Simulation summary

## alpha-cristobalite SiO$_2$ (101) surface carrying 4.9 × 10¹⁴ single silanols/cm², band of the Si-O stretch of OH bonded to Si (mixed with the bend of OH bonded to Si; motion of the slab's own bonds; the lower in wavenumber of 2 such; 2 modes per cell) at the reacting site after the step O-Ru(C5H5)* + H2O + H2O → O-Ru(OH)* + CpH + H2O (earlier: RuCp2 binds at O-H and loses Cp as CpH), lateral cell size 1.6 nm²
r²SCAN+rVV10 results
remark: not checked against measurements; the product may have lower forms
infrared intensity (per cell, field normal to the surface): 110 km/mol